HSE06 on r2SCAN geometries gives an In atom (bonded to 5 O at 2.02 to 2.55 Å) in amorphous In-Ga-Zn oxide (In:Ga:Zn = 5:1:6) (defect-free, quenched sample 6) (remark: such values missed their lab check, which had only other elements; a learned potential made the glass) a ¹¹⁵In NQCC (C_Q) of -438 MHz.

DFT (r2SCAN) predicts that an In atom (bonded to 7 O; 3.68 Å from the defect) at interstitial H (charge -1; as a hydroxyl; nearest metals In at 2.6 Å, In at 2.7 Å, In at 2.7 Å, In at 2.7 Å and In at 2.9 Å) in amorphous In2O3 (remark: such values missed their lab check, which had only other elements; a learned potential made the glass; it may ionize in a larger cell; metals trap two of the electrons, and in HSE06 such forms are almost never as stable as charge +1) has a ¹¹⁵In NQCC (C_Q) of 149 MHz and a ηQ of 0.53.

DFT (r2SCAN) predicts that an In atom (bonded to 4 O and 1 H; to 5 O without the defect; 2.12 Å from the defect) at an O vacancy holding two H (charge +2; as one H on metal and a hydroxyl; the missing O was bonded to 3 In; nearest metals In at 2.1 Å, In at 2.1 Å, In at 2.2 Å, In at 3.0 Å and In at 3.5 Å) in amorphous In-Ga-Zn oxide (In:Ga:Zn = 4:1:1) (remark: such values missed their lab check, which had only other elements; a learned potential made the glass; the structure isn't a minimum in HSE06) has a ¹¹⁵In NQCC (C_Q) of -238 MHz and a ηQ of 0.68.

DFT (r2SCAN) predicts that an In atom (bonded to 6 O at 2.07 to 2.62 Å) in amorphous InGaZnO_x (In/Ga/Zn molar ratio 3/2/1) (quenched sample no. 3, free of defects) (remark: such values missed their lab check, which had only other elements; a learned potential made the glass) has a ¹¹⁵In NQCC (C_Q) of 208 MHz and a ηQ of 0.55.

LAK on r2SCAN geometries predicts that an In atom (bonded to 6 O and 1 H; to 6 O without the defect; 1.97 Å from the defect) at interstitial H (charge -1; as H on metal; nearest metals Zn at 1.7 Å, In at 2.0 Å, Zn at 2.8 Å, In at 3.3 Å and Zn at 3.4 Å) in amorphous InGaZnO_x (In/Ga/Zn molar ratio 1/1/4) (remark: such values missed their lab check, which had only other elements; a learned potential made the glass; usually not the lowest form at this charge) has a ¹¹⁵In NQCC (C_Q) of 158 MHz.

DFT (r2SCAN) gives an In atom (bonded to 6 O; to 5 O without the defect; 3.48 Å from the defect) at an O vacancy with one H 2.3 Å away (charge -1; as H on metal; the missing O was bonded to 3 In; the metals nearest to the vacant site are In at 1.5 Å, In at 1.9 Å, In at 2.3 Å, In at 3.1 Å and In at 3.5 Å) in amorphous InGaZnO_x (In/Ga/Zn molar ratio 10/1/1) (remark: such values missed their lab check, which had only other elements; a learned potential made the glass; it may ionize in a larger cell; metals trap two of the electrons, and in HSE06 such forms are almost never as stable as charge +1) a ¹¹⁵In NQCC (C_Q) of 295 MHz and a ηQ of 0.76.

HSE06 on r2SCAN geometries predicts that an In atom (with a share of the trapped electrons; neighbours O at 2.11, 2.12, 2.25 and 2.44 Å; nearest metal Ga at 2.67 Å; 4.56 Å from the defect) at interstitial H (charge -1; as a hydroxyl; nearest metals Zn at 2.5 Å, Zn at 2.6 Å, Zn at 2.6 Å, Zn at 2.6 Å and In at 2.7 Å) in amorphous InGaZnO_x (In/Ga/Zn molar ratio 1/1/2) (remark: such values missed their lab check, which had only other elements; a learned potential made the glass; it may ionize in a larger cell; metals trap two of the electrons, and in HSE06 such forms are almost never as stable as charge +1; includes a lasting rearrangement of the glass) has a ¹¹⁵In NQCC (C_Q) of 348 MHz and a ηQ of 0.44.

LAK on r2SCAN geometries predicts that an In atom (neighbours O at 2.07, 2.11, 2.15, 2.18, 2.26 and 2.40 Å; nearest metal In at 3.16 Å; 3.19 Å from the defect) at interstitial H (charge +1; as a hydroxyl; nearest metals In at 2.5 Å, In at 2.7 Å, In at 2.9 Å, In at 3.2 Å and In at 3.3 Å) in amorphous InGaO_x (In/Ga = 3/1) (remark: such values missed their lab check, which had only other elements; a learned potential made the glass) has a ¹¹⁵In NQCC (C_Q) of 194 MHz and a ηQ of 0.73.

HSE06 on r2SCAN geometries gives an In atom (neighbours O at 2.02, 2.07, 2.10, 2.20 and 2.30 Å; nearest metal Ga at 3.01 Å; 2.72 Å from the defect) at an O vacancy (charge +2; the missing O was bonded to 3 In and 1 Ga; nearest metals Ga at 2.3 Å, In at 2.3 Å, In at 2.4 Å, In at 2.7 Å and Ga at 2.9 Å) in amorphous InGaO_x (In/Ga = 1/2) (remark: such values missed their lab check, which had only other elements; a learned potential made the glass; the sign means little, as η is near 1) a ¹¹⁵In NQCC (C_Q) of 368 MHz and a ηQ of 0.91.

DFT (r2SCAN) gives an In atom (bonded to 5 O and 1 H; to 5 O without the defect; 2.10 Å from the defect) at an O vacancy holding two H (charge 0; as two H on metals; the missing O was bonded to 4 In; nearest metals In at 2.1 Å, In at 2.2 Å, In at 2.5 Å, In at 2.5 Å and Ga at 3.6 Å) in amorphous InGaZnO_x (In/Ga/Zn molar ratio 3/1/2) (remark: such values missed their lab check, which had only other elements; a learned potential made the glass) a ¹¹⁵In NQCC (C_Q) of 210 MHz and a ηQ of 0.42.

DFT (r2SCAN) predicts that an In atom (bonded to 6 O at 2.05 to 2.29 Å) in amorphous InGaO_x (In/Ga = 1/1) (quenched sample no. 8, free of defects) (remark: such values missed their lab check, which had only other elements; a learned potential made the glass) has a ¹¹⁵In NQCC (C_Q) of 240 MHz and a ηQ of 0.74.

DFT (r2SCAN) predicts that an In atom (bonded to 5 O; 2.27 Å from the defect) at an O vacancy holding two H (charge 0; as two H on metals; the missing O was bonded to 3 In; nearest metals In at 1.8 Å, In at 2.3 Å, In at 2.4 Å, In at 3.1 Å and In at 3.3 Å) in amorphous InZnO_x (In/Zn = 5/1) (remark: such values missed their lab check, which had only other elements; a learned potential made the glass) has a ¹¹⁵In NQCC (C_Q) of 293 MHz and a ηQ of 0.43.

LAK on r2SCAN geometries predicts that an In atom (bonded to 4 O; to 5 O without the defect; 2.29 Å from the defect) at an O vacancy (charge 0; the missing O was bonded to 2 In and 1 Ga; nearest metals In at 1.4 Å, In at 2.3 Å, Ga at 2.4 Å, In at 3.1 Å and Zn at 3.2 Å) in amorphous InGaZnO4 quenched at 3 K/ps (remark: such values missed their lab check, which had only other elements; a learned potential made the glass) has a ¹¹⁵In NQCC (C_Q) of -183 MHz.

LAK on r2SCAN geometries predicts that an In atom (bonded to 5 O; 2.72 Å from the defect) at interstitial H (charge +1; as a hydroxyl; nearest metals Zn at 2.4 Å, Zn at 2.5 Å, Zn at 2.5 Å, In at 2.6 Å and In at 2.7 Å) in amorphous InGaZnO_x (In/Ga/Zn molar ratio 5/1/3) (remark: such values missed their lab check, which had only other elements; a learned potential made the glass; the structure isn't a minimum in HSE06; includes a lasting rearrangement of the glass) has a ¹¹⁵In NQCC (C_Q) of -208 MHz.

DFT (r2SCAN) predicts that an In atom (bonded to 5 O; to 6 O without the defect; 2.66 Å from the defect) at an O vacancy (charge 0; the missing O was bonded to 3 In and 1 Zn; nearest metals In at 1.8 Å, In at 2.0 Å, Zn at 2.5 Å, In at 2.7 Å and In at 3.5 Å) in amorphous InZnO_x (In/Zn = 1/3) (remark: such values missed their lab check, which had only other elements; a learned potential made the glass; it may ionize in a larger cell) has a ¹¹⁵In NQCC (C_Q) of 213 MHz and a ηQ of 0.75.

DFT (r2SCAN) gives an In atom (bonded to 5 O; to 6 O without the defect; 2.68 Å from the defect) at an O vacancy (charge +2; the missing O was bonded to 2 In and 2 Zn; nearest metals Zn at 2.2 Å, In at 2.5 Å, Zn at 2.6 Å, In at 2.7 Å and Zn at 3.6 Å) in amorphous InGaZnO_x (In/Ga/Zn molar ratio 3/1/1) (remark: such values missed their lab check, which had only other elements; a learned potential made the glass) a ¹¹⁵In NQCC (C_Q) of 174 MHz and a ηQ of 0.43.

LAK on r2SCAN geometries predicts that an In atom (neighbours O at 2.07, 2.13, 2.17, 2.29 and 2.31 Å; H at 1.87 Å; nearest metal Zn at 3.22 Å; 1.87 Å from the defect) at an O vacancy holding two H (charge 0; as two H on metals; the missing O was bonded to 4 In; nearest metals In at 1.9 Å, In at 2.1 Å, In at 2.4 Å, In at 2.6 Å and In at 3.4 Å) in amorphous InZnO_x (In/Zn = 2/1) (remark: such values missed their lab check, which had only other elements; a learned potential made the glass) has a ¹¹⁵In NQCC (C_Q) of -198 MHz and a ηQ of 0.77.

HSE06 on r2SCAN geometries predicts that an In atom (bonded to 5 O; 2.81 Å from the defect) at interstitial H (charge -1; as a hydroxyl; nearest metals Zn at 2.3 Å, In at 2.5 Å, Zn at 2.6 Å, In at 2.8 Å and In at 2.8 Å) in amorphous In-Ga-Zn oxide (In:Ga:Zn = 2:1:3) (remark: such values missed their lab check, which had only other elements; a learned potential made the glass; it may ionize in a larger cell; metals trap two of the electrons, and in HSE06 such forms are almost never as stable as charge +1) has a ¹¹⁵In NQCC (C_Q) of -197 MHz.

DFT (r2SCAN) gives an In atom (bonded to 5 O; 3.53 Å from the defect) at an O vacancy holding one H (charge +1; as H on metal; the missing O was bonded to 1 In and 3 Zn; nearest metals Zn at 1.9 Å, Zn at 2.0 Å, In at 2.3 Å, Zn at 2.6 Å and Zn at 3.4 Å) in amorphous InZnO_x (In/Zn = 1/2) (remark: such values missed their lab check, which had only other elements; a learned potential made the glass) a ¹¹⁵In NQCC (C_Q) of -104 MHz and a ηQ of 0.39.

DFT (r2SCAN) gives an In atom (bonded to 5 O; 3.07 Å from the defect) at an O vacancy holding one H (charge -1; as H on metal; the missing O was bonded to 1 In, 1 Ga and 1 Zn; nearest metals Ga at 1.5 Å, In at 1.8 Å, Zn at 2.1 Å, In at 3.6 Å and In at 3.6 Å) in amorphous In-Ga-Zn oxide (In:Ga:Zn = 2:1:1) (remark: such values missed their lab check, which had only other elements; a learned potential made the glass; it may ionize in a larger cell; metals trap two of the electrons, and in HSE06 such forms are almost never as stable as charge +1; the sign means little, as η is near 1) a ¹¹⁵In NQCC (C_Q) of -143 MHz and a ηQ of 0.93.

DFT (r2SCAN) gives an In atom (bonded to 5 O at 2.07 to 2.23 Å) (the higher in coupling of 2 such) in amorphous InGaZnO_x (In/Ga/Zn molar ratio 2/1/2) (quenched sample no. 5, free of defects) (remark: such values missed their lab check, which had only other elements; a learned potential made the glass) a ¹¹⁵In NQCC (C_Q) of 273 MHz and a ηQ of 0.42.

LAK on r2SCAN geometries predicts that an In atom (bonded to 6 O; 3.12 Å from the defect) at interstitial H (charge +1; as a hydroxyl; nearest metals In at 2.5 Å, In at 2.7 Å, Ga at 2.7 Å, In at 2.7 Å and In at 2.9 Å) in amorphous In-Ga oxide (In:Ga = 2:1) (remark: such values missed their lab check, which had only other elements; a learned potential made the glass) has a ¹¹⁵In NQCC (C_Q) of -186 MHz.

HSE06 on r2SCAN geometries gives an In atom (bonded to 6 O at 2.09 to 2.45 Å) in amorphous In-Ga-Zn oxide (In:Ga:Zn = 2:3:1) (defect-free, quenched sample 5) (remark: such values missed their lab check, which had only other elements; a learned potential made the glass) a ¹¹⁵In NQCC (C_Q) of 282 MHz.

HSE06 on r2SCAN geometries gives an In atom (bonded to 6 O; 3.57 Å from the defect) at interstitial H (charge -1; as a hydroxyl; nearest metals In at 2.6 Å, Zn at 2.6 Å, In at 2.6 Å, In at 2.9 Å and Zn at 2.9 Å) in amorphous InZnO_x (In/Zn = 1/1) (remark: such values missed their lab check, which had only other elements; a learned potential made the glass; metals trap two of the electrons, and in HSE06 such forms are almost never as stable as charge +1; includes a lasting rearrangement of the glass; the sign means little, as η is near 1) a ¹¹⁵In NQCC (C_Q) of 204 MHz.